crystal & case & theory & remark & highest occupied energy level vs. that of the polar Pca2_1 polymorph, aligned on the anions [eV] & CBM position referenced to the CBM of the polar Pca21 phase, using anion alignment [eV] \\
\hline
monoclinic ZrO$_2$ (P21/c) with 6.25% of its metal sites occupied by Si and 3.12% of its O sites empty, the vacancies being uncompensated & stress-free, Zr$_{30}$Si$_2$O$_{62}$ SQS supercell, one configuration & HSE06 on r2SCAN+rVV10 geometries & not checked against measurements & 0.00 & -0.25 \\